Calculations on TiTaNbN3 (space group P3m1) with DFT (LDA) (remark: doubtful: it includes the strain energy of another functional's geometry) yield a formation energy of -1.9 eV/atom.

Calculations on Li2Ba2BiSb (space group Imma) (-1% biaxial strain in the (001) plane) with DFT-PBEsol (remark: doubtful: the gap is so narrow that the bands may be crossed or inverted) yield a calculated smallest direct gap of 0.061 eV.